Simulation summary

Calculations on the dissociation of adsorbed Ru(C2H5) into adsorbed Ru(CH3CH) and H on Ru(0001) with harmonic transition-state theory on RPBE//rev-vdW-DF2 yield a log10(k_f/s⁻¹) at 200 °C of 6.1, a log10(k_f/s⁻¹) at 300 °C of 7.3, a log10(k_f/s⁻¹) at 400 °C of 8.1 and a lg(k_rev/s⁻¹) at 300 °C, site-normalised, unit coverages of 8.2.
Calculations on the elementary step CH3* → CH2* + H* over Ir(111) in the presence of 7.8 preadsorbed CH3 species per nm² (supercell area of 1.03 nm²) with harmonic transition-state theory on optB88-vdW//rev-vdW-DF2 (remark: the same calculation in rev-vdW-DF2 missed its lab check on clean surfaces' barriers) yield a log10(k_f/s⁻¹) at 200 °C of 10.4, a log10(k_f/s⁻¹) at 300 °C of 10.9 and a log10(k_f/s⁻¹) at 400 °C of 11.3.
Calculations on the C2H5* → CH3CH* + H* step on the Ni-terminated δ-Ni2Si(100) slab (axes b < a < c) with harmonic transition-state theory on optB88-vdW//rev-vdW-DF2 (remark: the same calculation in rev-vdW-DF2 missed its lab check on barriers) yield a log10(k_f/s⁻¹) at 200 °C of 6.8, a log10(k_f/s⁻¹) at 300 °C of 7.9, a log10(k_f/s⁻¹) at 400 °C of 8.7 and a lg(k_rev/s⁻¹) at 300 °C, site-normalised, unit coverages of 10.4.
With harmonic transition-state theory on r2SCAN+rVV10//rev-vdW-DF2, we obtain for transfer of CH2CHCCH2 from adsorbed Mo(CH2CHCCH2) to the Mo(110) surface, leaving a Mo adatom (remark: the same calculation in rev-vdW-DF2 missed its lab check on barriers; a bond is so stretched that an adsorbate may be little more than its pieces) a log10(k_f/s⁻¹) at 200 °C of 9.5, a log10(k_f/s⁻¹) at 300 °C of 10.0 and a log10(k_f/s⁻¹) at 400 °C of 10.3.
Calculations on the reaction PO* → O* + P* on Al/Ir-terminated IrAl(110) with harmonic transition-state theory on r2SCAN+rVV10//rev-vdW-DF2 (remark: the same calculation in rev-vdW-DF2 missed its lab check on barriers) yield a log10(k_f/s⁻¹) at 200 °C of 6.6, a log10(k_f/s⁻¹) at 300 °C of 7.7, a log10(k_f/s⁻¹) at 400 °C of 8.5 and a lg(k_rev/s⁻¹) at 300 °C, site-normalised, unit coverages of 6.7.
Calculations on Si3H8(ads) → SiH3SiH2(ads) + SiH3(ads) on C49-TiSi2(021) (Si termination, a < c < b) with harmonic transition-state theory on r2SCAN+rVV10//rev-vdW-DF2 (remark: the same calculation in rev-vdW-DF2 missed its lab check on barriers; an adsorbate has partly split; further bonds break past the saddle) yield a log10(k_f/s⁻¹) at 200 °C of 11.1, a log10(k_f/s⁻¹) at 300 °C of 11.4 and a log10(k_f/s⁻¹) at 400 °C of 11.6.
With harmonic transition-state theory on rev-vdW-DF2, we obtain for NH3* dissociation to NH2* + H* on Cl/Rh(111) with 7.0 Cl atoms/nm² (supercell area of 1.01 nm²) (remark: this method missed its lab check on clean surfaces' barriers) a log10(k_f/s⁻¹) at 200 °C of -5.5, a log10(k_f/s⁻¹) at 300 °C of -2.2, a log10(k_f/s⁻¹) at 400 °C of 0.1, a lg(k_rev/s⁻¹) at 300 °C, site-normalised, unit coverages of 5.8 and a log10 of the reactive uptake coefficient at 300 °C, excluding site blocking by the layer of -9.6.
Calculations on the reaction Al(CH3CH(CH2)CH3)(Cp)* → Al(Cp)* + CH3CH(CH2)CH3* on Al-terminated Al3Ta(110) with harmonic transition-state theory on r2SCAN+rVV10//rev-vdW-DF2 (remark: the same calculation in rev-vdW-DF2 missed its lab check on barriers; an earlier saddle may be higher) yield a log10(k_f/s⁻¹) at 200 °C of 7.9, a log10(k_f/s⁻¹) at 300 °C of 8.8, a log10(k_f/s⁻¹) at 400 °C of 9.5 and a lg(k_rev/s⁻¹) at 300 °C, site-normalised, unit coverages of 10.7.
With harmonic transition-state theory on r2SCAN+rVV10//rev-vdW-DF2, we obtain for the fragmentation of surface-bound SiH into adsorbed H and Si atoms on the Si-terminated (011) facet of PtSi (Miller indices for b < a < c) (remark: the same calculation in rev-vdW-DF2 missed its lab check on barriers) a log10(k_f/s⁻¹) at 200 °C of 8.5, a log10(k_f/s⁻¹) at 300 °C of 9.4, a log10(k_f/s⁻¹) at 400 °C of 9.9 and a lg(k_rev/s⁻¹) at 300 °C, site-normalised, unit coverages of 4.5.
Calculations on the surface reaction HI* + O* → OH* + I* on the Si-terminated Mo3Si(110) surface with harmonic transition-state theory on RPBE//rev-vdW-DF2 yield a log10 of the forward rate constant in s⁻¹ at 200 °C, per site at unit coverages of 12.5, a log10 of the forward rate constant in s⁻¹ at 300 °C, per site at unit coverages of 12.5, a log10 of the forward rate constant in s⁻¹ at 400 °C, per site at unit coverages of 12.5 and a lg(k_rev/s⁻¹) at 300 °C, site-normalised, unit coverages of 2.1.
With harmonic transition-state theory on r2SCAN+rVV10//rev-vdW-DF2, we obtain for the reaction Ni(CO)4* → Ni(CO)3* + CO* on Ni/Si-terminated NiSi(111) precovered with 5.2 Si per nm² (1.16 nm² cell) (remark: the same calculation in rev-vdW-DF2 missed its lab check on clean surfaces' barriers; the surface itself rearranges; an adsorbed state may be short-lived; the barrier may be far too high, as the top wasn't joined to the reactant; no saddle, as the path falls straight to the products) a log10(k_f/s⁻¹) at 200 °C of 10.8, a log10(k_f/s⁻¹) at 300 °C of 11.6 and a log10(k_f/s⁻¹) at 400 °C of 12.2.
Calculations on the dissociation of adsorbed RuO3(OH) into adsorbed RuO3 and adsorbed OH on the Ru/Si-terminated (110) surface of CsCl-type RuSi with harmonic transition-state theory on optB88-vdW//rev-vdW-DF2 (remark: the same calculation in rev-vdW-DF2 missed its lab check on barriers; the surface itself rearranges; only an estimate, as no saddle converged; a reactant or product has no intact minimum) yield a log10(k_f/s⁻¹) at 200 °C of 6.1, a log10(k_f/s⁻¹) at 300 °C of 7.3 and a log10(k_f/s⁻¹) at 400 °C of 8.2.
Calculations on the dissociation of adsorbed CHNH2 into adsorbed NH2 and CH on the Al-terminated Al3Ti(110) surface with harmonic transition-state theory on rev-vdW-DF2 (remark: this method missed its lab check on barriers) yield a log10(k_f/s⁻¹) at 200 °C of 8.2, a log10(k_f/s⁻¹) at 300 °C of 9.2, a log10(k_f/s⁻¹) at 400 °C of 9.9 and a lg(k_rev/s⁻¹) at 300 °C, site-normalised, unit coverages of -2.4.
Calculations on the surface reaction CH3N(C)CHCH2N(CH2)CH2_ads → CH3N(C)CHCH2_ads + CH2NCH2_ads at the Al/Co-terminated (110) surface of CoAl with harmonic transition-state theory on rev-vdW-DF2 (remark: this method missed its lab check on barriers) yield a log10(k_f/s⁻¹) at 200 °C of 4.0, a log10(k_f/s⁻¹) at 300 °C of 5.7, a log10(k_f/s⁻¹) at 400 °C of 6.9 and a lg(k_rev/s⁻¹) at 300 °C, site-normalised, unit coverages of -1.0.
With harmonic transition-state theory on r2SCAN+rVV10//rev-vdW-DF2, we obtain for the reaction MoO2Br2* + SiI3* → MoO2Br* + SiBrI3* on Si-terminated tetragonal MoSi2(112) (remark: the same calculation in rev-vdW-DF2 missed its lab check on barriers; further bonds break past the saddle) a log10 of the forward rate constant in s⁻¹ at 200 °C, per site at unit coverages of 6.3, a log10 of the forward rate constant in s⁻¹ at 300 °C, per site at unit coverages of 7.4 and a log10 of the forward rate constant in s⁻¹ at 400 °C, per site at unit coverages of 8.1.
Calculations on the dissociation of adsorbed NH into adsorbed H and N on Al-terminated RuAl(100) with harmonic transition-state theory on RPBE//rev-vdW-DF2 yield a log10(k_f/s⁻¹) at 200 °C of -3.8, a log10(k_f/s⁻¹) at 300 °C of -0.9, a log10(k_f/s⁻¹) at 400 °C of 1.2 and a lg(k_rev/s⁻¹) at 300 °C, site-normalised, unit coverages of -0.3.
Calculations on the reaction Ti(N(CH3)2)2(NH3)Cl2* → Ti(N(CH3)2)2Cl2* + NH3* on N/Ti-terminated TiN(100) with harmonic transition-state theory on r2SCAN+rVV10//rev-vdW-DF2 (remark: the same calculation in rev-vdW-DF2 missed its lab check on barriers) yield a log10(k_f/s⁻¹) at 200 °C of -0.4, a log10(k_f/s⁻¹) at 300 °C of 2.1, a log10(k_f/s⁻¹) at 400 °C of 3.8 and a lg(k_rev/s⁻¹) at 300 °C, site-normalised, unit coverages of 2.6.
Calculations on the dissociation of adsorbed CH3C(CH)OH into adsorbed CH2C(CH)OH and H on Pt(111) with harmonic transition-state theory on rev-vdW-DF2 (remark: this method missed its lab check on barriers) yield a log10(k_f/s⁻¹) at 200 °C of 4.4, a log10(k_f/s⁻¹) at 300 °C of 5.9, a log10(k_f/s⁻¹) at 400 °C of 7.0 and a lg(k_rev/s⁻¹) at 300 °C, site-normalised, unit coverages of 5.0.
With harmonic transition-state theory on rev-vdW-DF2, we obtain for the surface reaction SiF2_ads → SiF_ads + F_ads on CoSi(100), Co/Si termination (remark: this method missed its lab check on barriers) a log10(k_f/s⁻¹) at 200 °C of 4.4, a log10(k_f/s⁻¹) at 300 °C of 5.8, a log10(k_f/s⁻¹) at 400 °C of 6.7, a lg(k_rev/s⁻¹) at 300 °C, site-normalised, unit coverages of 11.0 and a log10 of the reactive sticking coefficient at 300 °C of 0.0.
With harmonic transition-state theory on RPBE//rev-vdW-DF2, we obtain for AlH2I_ads → AlH2_ads + I_ads on aluminum-terminated theta-phase CuAl2(001) a log10(k_f/s⁻¹) at 200 °C of 11.6, a log10(k_f/s⁻¹) at 300 °C of 11.8, a log10(k_f/s⁻¹) at 400 °C of 12.0, a lg(k_rev/s⁻¹) at 300 °C, site-normalised, unit coverages of 11.4 and a log10 of the reactive sticking coefficient at 300 °C of 0.0.
With harmonic transition-state theory on optB88-vdW//rev-vdW-DF2, we obtain for SiCl2I2(ads) → SiCl2I(ads) + I(ads) on Si-terminated TaSi2(10-12) (remark: the same calculation in rev-vdW-DF2 missed its lab check on barriers) a log10(k_f/s⁻¹) at 200 °C of 11.5, a log10(k_f/s⁻¹) at 300 °C of 11.7, a log10(k_f/s⁻¹) at 400 °C of 11.8 and a log10 of the reactive sticking coefficient at 300 °C of -0.4.
Calculations on the dissociation of adsorbed AlH2I into adsorbed AlH2 and I on Cu(111) with harmonic transition-state theory on rev-vdW-DF2 (remark: this method missed its lab check on barriers) yield a log10(k_f/s⁻¹) at 200 °C of 12.1, a log10(k_f/s⁻¹) at 300 °C of 12.2, a log10(k_f/s⁻¹) at 400 °C of 12.2, a lg(k_rev/s⁻¹) at 300 °C, site-normalised, unit coverages of 12.3 and a log10 of the reactive sticking coefficient at 300 °C of 0.0.
With harmonic transition-state theory on optB88-vdW//rev-vdW-DF2, we obtain for the fragmentation of surface-bound SiF into adsorbed F and Si atoms on the Si-terminated (011) facet of IrSi (Miller indices for b < a < c) (remark: the same calculation in rev-vdW-DF2 missed its lab check on barriers) a log10(k_f/s⁻¹) at 200 °C of 7.0, a log10(k_f/s⁻¹) at 300 °C of 8.0, a log10(k_f/s⁻¹) at 400 °C of 8.7 and a lg(k_rev/s⁻¹) at 300 °C, site-normalised, unit coverages of 6.3.